r2SCAN+rVV10 gives rhombohedral ordered Mg0.5Cd0.5Te0.5Se0.5 (space group R3m) an ε_static (polaron model input) of 8.5 and a ⟨ħω_LO⟩ of 29 meV.